DFT results

With DFT (LDA), we obtain for a neutral vacancy on the Ir sublattice (V_{Ir}) in tetragonal UIrGa₅ in P4/mmm (28-atom cell) (remark: doubtful: the cells may be in different spin or electronic states, so their differences needn't come from the stated change) an average DOS within approximately ±0.4 eV of the Fermi level of 0.830 states/eV per atom and a net μ_spin per cell of 0.221 Bohr magnetons.
With r2SCAN+SOC, we obtain for a Zr-for-Hf substitution (Zr_{Hf}) (9-fold site) in monoclinic Hf₃CuGa₃ in C2/m (1 in 18) an average DOS within approximately ±0.4 eV of the Fermi level of 0.531 states/eV per atom.
Calculations on a (001) thin film of IrNiO₄ (about 10 Å thick (on the ordered crystal's own axes), with N for the outermost O) with PBEsol+DMFT yield a largest paramagnetic-state d-shell local moment at long times of 0.610 Bohr magnetons, a largest equal-time local magnetic moment of any d shell of 1.365 Bohr magnetons and a quasiparticle mass enhancement of 1.525.
Calculations on neutral O in an interstitial position (Oᵢ) in tetragonal Au₈Cu in I4/mmm (27-atom cell) with DFT-PBEsol yield an average DOS within approximately ±0.4 eV of the Fermi level of 0.281 states/eV per atom.